Calculated properties

OH-terminated α-cristobalite SiO$_2$(101) with 4.9 single Si-OH groups per nm², band of the O-H stretch of OH bonded to Ir and Si (one mode per cell) at the reacting site after the step O-H* + Ir(EtCp)(cod) → O-Ir(cod)* + EtCpH (cod = 1,5-cyclooctadiene), 1.6 nm² surface cell / PBEsol (remark: such values missed their lab check in r2SCAN+rVV10; another conformer than in r2SCAN+rVV10; the product may have lower forms) / vibrational frequency in the harmonic approximation: 3377 cm^-1